compound, system, functional, remark, segregation energy relative to a substitutional site in bulk NiAl (negative = favorable segregation) [eV]
Ge substituting for Al at the Σ3 (111)[1-10] symmetric tilt grain boundary in CsCl-type NiAl, "substituting for Al 1.8 Å from the boundary plane, one solute atom per 0.57 nm²", r²SCAN, not checked against measurements, -0.32